[r²SCAN] Ca3GaN3 [P21/c, No. 14]: hole effective mass along [010] = 3.2 m0, hole mass 17° off [10−1] = 4.2 m0, hole mass 2° off [101] = 13 m0
[r2SCAN + SOC] CaZnSi2O6 [C2/c, No. 15]: SOC-induced valence-band spin splitting = 0.00 meV, k-linear spin-splitting coefficient of the valence band = 0.00 eV Å, SOC-induced conduction-band spin splitting = 0.00 meV, spin-splitting parameter α of the conduction band = 0.00 eV Å
[r²SCAN] CaNi2Al9 [P6/mmm, No. 191] (remark: metallic, and in good metals electrons carry most of the heat): Pugh's ductility index (B/G) = 1.66, longitudinal sound velocity = 7.06 km/s, transverse sound velocity = 4.08 km/s, average sound velocity = 4.53 km/s, θD = 523 K, minimal lattice thermal conductivity (k_min) = 1.3 W/m-K
[r²SCAN] CmIn [P4/mmm, No. 123]: free-carrier plasma frequency = 4.00 eV, root-mean-square Fermi velocity = 4.86 ×10⁵ m/s, figure of merit ρ0λ = 17.8 ×10⁻¹⁶ Ω m², lowest plasma frequency ωp = 1.95 eV, maximum plasma frequency = 4.71 eV, electrical resistivity times electron mean free path (ρ·λ) for transport along the best axis = 13.2 ×10⁻¹⁶ Ω m²
[r²SCAN] La2IrAgZn [P21/m, No. 11]: free-carrier plasma frequency = 2.81 eV, root-mean-square Fermi velocity = 3.60 ×10⁵ m/s, figure of merit ρ0λ = 24.1 ×10⁻¹⁶ Ω m², lowest plasma frequency ωp = 2.20 eV, maximum plasma frequency = 3.22 eV, electrical resistivity times electron mean free path (ρ·λ) for transport along the best axis = 19.8 ×10⁻¹⁶ Ω m²
[r²SCAN] Ni9InSb2 [P4/mmm]: absorption cross section per unit volume of a small sphere in water from 400 to 700 nm = 21 μm²/μm³, absorption cross section per unit volume of a small sphere in water from 700 to 1350 nm = 3.0 μm²/μm³
[r²SCAN] Mn3Pd2Pt3 [Cmmm, No. 65]: minimum Mn–Pt interatomic distance = 2.66 Å, minimum Pd–Pt interatomic distance = 2.74 Å
[r2SCAN+rVV10] C11H19NO [P-1, No. 2]: mean C Bader volume = 8.6 Å³, mean H Bader volume = 6.8 Å³, mean O Bader volume = 17.5 Å³, mean N Bader volume = 13.7 Å³
[r2SCAN+rVV10] NiSe2 [P-3m1]: free-carrier plasma frequency = 4.41 eV, root-mean-square Fermi velocity = 5.66 ×10⁵ m/s, figure of merit ρ0λ = 15.0 ×10⁻¹⁶ Ω m², lowest plasma frequency ωp = 4.32 eV, maximum plasma frequency = 4.46 eV, electrical resistivity times electron mean free path (ρ·λ) for transport along the best axis = 15.0 ×10⁻¹⁶ Ω m²
[r2SCAN+rVV10] MgHfCl6 [P-31c, No. 163]: mh* (ab plane) = 5.0 m0, effective hole mass along the crystallographic c axis = 1.0 m0
[r²SCAN] SrTiNi2 [P4/mmm, No. 123]: calculated band gap = 0.00 eV
[r2SCAN+rVV10] C14H18 [P21/c]: energy spacing of the two uppermost valence bands = 0.00 eV